Simulation summary

We ran transition-state theory on RPBE//r²SCAN+rVV10 on the reaction O-Ti(OEt)3* + H → O-Ti(OEt)2* + EtOH (ligand's removal by a hydrogen atom; following O-H* + Ti(OEt)4 → O-Ti(OEt)3* + EtOH; the grafted Ti is bonded to one O of the surface) on α-cristobalite SiO2(101) surface with 4.9 single silanol groups/nm² (1.63 nm² cell) (remark: not checked against measurements) and found that its log10(r/s⁻¹) per free site from the gas at 1 Torr and 100 °C is -0.9, its log10(r/s⁻¹) per free site from the gas at 1 Torr and 200 °C is 0.2, its log10(r/s⁻¹) per free site from the gas at 1 Torr and 300 °C is 1.0 and its log10(r/s⁻¹) per free site from the gas at 1 Torr and 400 °C is 1.5. When the reaction SiH3Cl(g) → SiH2Cl* + H* (dissociative adsorption) at two top atoms that face each other across a trough (bare Si and bare Si) on otherwise H-saturated Si(110) (1.25 nm² cell) is calculated with transition-state theory on r²SCAN+rVV10 (remark: this method missed its lab check on barriers), the log10(rate/s⁻¹) per free site from the gas at 1 Torr, 400 °C is 2.8, the log10(rate/s⁻¹) per free site from the gas at 1 Torr, 600 °C is 2.8, the log10(rate/s⁻¹) per free site from the gas at 1 Torr, 800 °C is 2.8, the log10(rate/s⁻¹) per free site from the gas at 1 Torr, 1000 °C is 2.9, the log10 k (s⁻¹) for barrier crossing from the adsorbed state, 400 °C is 10.9 and the log10 k (s⁻¹) for barrier crossing from the adsorbed state, 600 °C is 11.1.